First-principles data

a 4-atom Mn cluster on monolayer 1T-HfS2, unreacted with the surface by r²SCAN+rVV10 (remark: this method missed its lab check; its magnetic state differs between methods; the flat form isn't level) => E_upright/heaped − E_flat -0.09 eV
Ag_2 cluster on β-Si3N4(10-10) with 4.5 NH2 and 4.5 NH groups per nm², no chemical reaction with the support by r²SCAN+rVV10 (remark: this method missed its lab check; may include a change of the surface itself) => E_upright/heaped − E_flat 0.47 eV
a 5-atom Al cluster on monolayer MoSe2, unreacted with the surface by r²SCAN+rVV10 (remark: this method missed its lab check) => E_upright/heaped − E_flat -0.03 eV
ZnO(10-10)-supported Ni_5 (clean surface, wurtzite phase), no chemical reaction with the support by rev-vdW-DF2 (remark: the same calculation in r2SCAN+rVV10 missed its lab check) => E_upright/heaped − E_flat -0.30 eV
4-atom Ni cluster on CH3-terminated Si(111), with one CH3 per top-layer Si atom, no chemical reaction with the support by rev-vdW-DF2 (remark: the same calculation in r2SCAN+rVV10 missed its lab check; an atom lies within the surface; the lowest form lies wholly beneath the top layer; the flat form isn't level) => E_upright/heaped − E_flat 0.28 eV